Simulation summary

r²SCAN run on non-polar orthorhombic (Pbcn) HfO2 with Ta on 6.25% of the cation sites and N on 3.12% of the anion sites, stress-free, one quasi-random Hf30Ta2O62N2 cell (remark: not checked against measurements) finished: energy relative to the polar Pca21 phase = 8.8 meV per formula unit
PBEsol run on tetragonal (P42/nmc) ZrO2 with Sr on 3.12% of the cation sites and W on 3.12% of the cation sites, stress-free, one quasi-random Zr30SrWO64 cell (remark: the same calculation in r2SCAN+rVV10 missed its lab check; functionals disagree widely) finished: mean static permittivity (at fixed strain) = 47.9, lowest principal static permittivity (at fixed strain) = 22.4, middle principal static permittivity (at fixed strain) = 57.3, highest principal static permittivity (at fixed strain) = 64.0
r²SCAN run on near-interface oxygen vacancy in a-SiO2/a-InGaZnO4, at a depth of 1.2 Å in amorphous InGaZnO4 from interface 2, 3-fold coordinated by In (remark: one site in one model; one charge is only metastable; the glass itself may hold the carrier; includes a wider rearrangement of the stack; not converged with the cell's size; a lower structure may be missing; the same calculation in HSE06 missed its lab check) finished: transition level above valence band of amorphous InGaZnO4 (+2/+1) = 1.67 eV
PBEsol (partly with r2SCAN force constants) + T-matrix and Boltzmann transport run on zinc-blende InAs, N_As defect, neutral defects at 1e20 cm⁻³ (remark: the same calculation in r2SCAN missed its lab check; the host's gap nearly or wholly closes in this functional) finished: mean phonon-defect scattering rate from the mass change alone (0.5 THz) = 0.020 ns⁻¹, mean phonon-defect scattering rate from the mass change alone (1 THz) = 0.47 ns⁻¹, mean phonon-defect scattering rate from the mass change alone (1.5 THz) = 6.9 ns⁻¹, mean phonon-defect scattering rate from the mass change alone (2 THz) = 8.9 ns⁻¹
CCSD(T)//ωB97X-D3(BJ) run on gas-phase DI process e⁻ + B(SiH3)2 → 2e⁻ + B(SiH3)⁺ + SiH3 (remark: not checked against measurements) finished: thermochemical threshold energy at 0 K = 11.44 eV
PBEsol run on polar orthorhombic HfO2 (space group Pca2₁), (101) film, εxx = εyy = +2% (remark: not checked against measurements) finished: calculated band gap = 4.32 eV
r2SCAN ΔSCF on r2SCAN+rVV10 geometries run on α-cristobalite SiO2(101) surface with 4.9 single silanol groups per nm², C atom (in a molecule with no bond to the surface; bonded to 3 H and N; one of 6 alike) of intact adsorbed SiH(NMe2)3, coverage 0.61 × 10¹⁴ cm⁻² (remark: not checked against measurements) finished: core-level C 1s binding-energy shift (relative to C bonded to 3 H and N in gaseous SiH(NMe2)3) = -0.25 eV, initial-state part of the C 1s shift (relative to C bonded to 3 H and N in gaseous SiH(NMe2)3) = 0.45 eV, final-state (screening) part of the C 1s shift (relative to C bonded to 3 H and N in gaseous SiH(NMe2)3) = -0.70 eV
RPBE on r2SCAN geometries run on K interstitial in a-Ti42C17N41, initially placed in the largest voids and relaxed, averaged over sites (remark: the same calculation in r2SCAN missed its lab check; a learned potential made the glass; single hops understate the barrier to diffusion) finished: barrier of the easiest single hop = 0.93 eV, solution energy at the easiest hop's saddle (against bulk K) = 2.47 eV
r²SCAN run on amorphous indium gallium oxide with an atomic In:Ga ratio of 1:1, O atom (bonded to 1 In and 2 Ga at 1.83 to 2.05 Å), melt-quench model no. 4, without defects (remark: such values missed their lab check; a learned potential made the glass) finished: quadrupole coupling C_Q of ¹⁷O = 5.86 MHz, field-gradient asymmetry η = 0.15
RPBE+D4 run on interstitial H at the coincidence interface of Al3Sc(111) with two sheets of graphene, one solute atom in 0.87 nm², cells matched 3:16 at the surfaces, in-plane twist 30°, graphene strains 1.8% and 1.8% (remark: not checked against measurements; an idealized interface, with no sites tried inside the graphene) finished: segregation energy from an interstitial site in bulk Al3Sc (negative if bound) (most stable site) = -1.10 eV
a collision-limit estimate on PBE0-D3(BJ) run on gas-phase reaction TiCp2(OMe)2 → TiCp2(OMe) + OMe (remark: not checked against measurements) finished: log10 of an upper bound on the high-pressure rate constant in s⁻¹ (200 °C) = -8.5, log10 of an upper bound on the high-pressure rate constant in s⁻¹ (300 °C) = -3.6, log10 of an upper bound on the high-pressure rate constant in s⁻¹ (400 °C) = -0.2
scalar-relativistic r2SCAN run on single gas-phase pair of neutral Ga and W atoms, for the lowest-energy unrestricted determinant found finished: expectation value of S² (0.35 Å apart) = 0.76, expectation value of S² (0.4 Å apart) = 0.76, expectation value of S² (0.45 Å apart) = 0.76, expectation value of S² (0.5 Å apart) = 0.76, expectation value of S² (0.6 Å apart) = 0.76, expectation value of S² (0.7 Å apart) = 0.76
B2GP-PLYP-D3(BJ)//ωB97X-D3(BJ) run on vapor-phase elimination of atomic Br from HfBr2 to give HfBr (remark: not checked against measurements; includes a large, rough spin-orbit shift; spin-contaminated) finished: bond dissociation energy at 0 K = 4.64 eV
transition-state theory on r2SCAN+rVV10 run on clean Ru(0001), tetrakis(dimethylamido)hafnium adsorbed on a full inhibitor layer of methanethiol (bound by MeSH → CH3S* + ½ H2; 6.3 per nm²), 1.57 nm² supercell (remark: not checked against measurements; with estimated vibrations) finished: log10 of the rate constant of molecular desorption in s⁻¹ (150 °C) = 11.8
r2SCAN+rVV10 run on PSG with a 1:8 P:Si atomic ratio (modeled as Si32P4O74), reaction Si-O + HBr → Si-Br + H-O of one molecule with one Si-O bond, breaking one 1.63 Å bond, chosen for its low saddle-point energy, between an attacked Si with 4 O ligands and a leaving O linking 2 Si at an angle of 126° (remark: the glass is a bond-switching model; rough, as the saddle's unstable mode wasn't resolved; the attacked bond doesn't fully break) finished: zero-point correction to the transition-state energy (relative to the free gas and the empty glass) = 0.07 eV
dielectric-dependent range-separated hybrid r2SCAN run on Cu on In's site in free-standing monolayer InSe (remark: such values missed their lab check) finished: transition level above valence band (+1/0) = 0.52 eV, transition level below conduction band (+1/0) = 2.65 eV, transition level relative to the vacuum level (+1/0) = -6.42 eV, transition level above valence band (0/-1) = 2.03 eV, transition level below conduction band (0/-1) = 1.15 eV, transition level relative to the vacuum level (0/-1) = -4.92 eV
scalar-relativistic Hartree-Fock run on single gas-phase pair of neutral Ge and La atoms, lowest-lying state found, central collision (b = 0), energy in the centre-of-mass frame (remark: not checked against measurements) finished: distance of closest approach (at 1000 eV) = 0.669 Å, distance of closest approach (at 3000 eV) = 0.4724 Å
PBEsol run on r-TiO2 (rutile phase), (100) film clamped to the lattice of RuO2, space group Pnn2, the ideal rutile cell's axes (remark: the same calculation in r2SCAN+rVV10 missed its lab check; the cell is polar, so this may be a frozen ferroelectric's response; r2SCAN+rVV10 missed a lab check of how strain shifts anatase's soft mode; undoped rutile TiO2 comes out much too soft) finished: soft-mode frequency along a = 166 cm-1, soft-mode frequency along b = 175 cm-1, soft-mode frequency along c = 230 cm-1, soft-mode share of the ionic permittivity along a = 0.90, soft-mode share of the ionic permittivity along b = 0.89, soft-mode share of the ionic permittivity along c = 0.96
optB88-vdW//rev-vdW-DF2 run on the reaction Cu(Me-amd)* → Cu(CH3NC(CH3)NCH2)* + H* on Cu(111), Me-amd: N,N'-dimethylacetamidinate (remark: the same calculation in rev-vdW-DF2 missed its lab check) finished: activation barrier from the adsorbed reactant = 1.06 eV, energy of the transition state relative to the gas-phase reactant = -2.03 eV
r²SCAN run on amorphous In-Ga-Zn-O (In:Ga:Zn = 1:1:2), In atom (neighbours O at 2.10, 2.11, 2.14 and 2.18 Å; nearest metal Zn at 2.81 Å; 2.06 Å from the defect) with the most spin in its sphere at an O vacancy (charge +1; the missing O was bonded to 3 In and 1 Zn; nearest metals Zn at 1.9 Å, In at 2.1 Å, In at 2.4 Å, In at 2.7 Å and Zn at 3.6 Å) (remark: a learned potential made the glass; it may ionize in a larger cell; this form is never the stable one in HSE06) finished: net s spin on the atom (in its PAW sphere) = 0.111 electrons, net p spin on the atom (in its PAW sphere) = 0.057 electrons, net d spin on the atom (in its PAW sphere) = 0.007 electrons
HSE06 run on diamond cubic Si (Fd-3m, #227), Zr_i defect, charge 0, spin 1, about C3v symmetry, nucleus: Si with 4 Si at 2.33 to 2.49 Å and 1 Zr at 2.82 Å, 2.82 Å from the atom with the most spin, mean of 3 alike (remark: the ground state is unsure; not fully relaxed; the isotropic part lacks core polarization) finished: isotropic ²⁹Si hyperfine coupling a = 2.34 MHz, axial ²⁹Si hyperfine coupling b (A∥ = a + 2b) = -2.24 MHz
LAK run on ScPdSi (Pnma, #62), r²SCAN geometry, b < a < c setting finished: ballistic conductance per area (across the (001) plane) = 0.290 ×10¹⁵ S/m², ballistic conductance per area (across the (100) plane) = 0.314 ×10¹⁵ S/m², ballistic conductance per area (across the (010) plane) = 0.618 ×10¹⁵ S/m², ballistic conductance per area (across the (110) plane) = 0.542 ×10¹⁵ S/m², ballistic conductance per area (across the (101) plane) = 0.323 ×10¹⁵ S/m², ballistic conductance per area (across the (011) plane) = 0.561 ×10¹⁵ S/m²
transition-state theory on rev-vdW-DF2//r2SCAN+rVV10 run on a-Si3N4 with 4.3 NH2/nm² and 4.3 NH/nm², reaction NH2* + BuSH → SBu* + NH3 (BuSH = butanethiol), 1.16 nm² supercell, gas pressure 10 Pa (remark: this method missed its lab check on sticking probabilities; its edge-sharing tetrahedra may be unusually reactive; one patch of a glass that a learned potential made; the slab has a lower form) finished: log10 of the net rate per site in s⁻¹, ignoring competing reactions (150 °C) = -6.3, log10 of the net rate per site in s⁻¹, ignoring competing reactions (250 °C) = -5.4, log10 of the net rate per site in s⁻¹, ignoring competing reactions (350 °C) = -4.8, log10 of the net rate per site in s⁻¹, ignoring competing reactions (450 °C) = -4.3
r2SCAN+rVV10 run on initially bare In2O3(111) slab in the bixbyite structure with 1.7 O/nm² removed and 2 Cl added in place of each, removal of one surface atom as InCl3(g), 1.78 nm² surface cell (remark: not checked against measurements; an upper bound) finished: removal energy (at the easiest site found, with any ligands taken from the surface) = 6.32 eV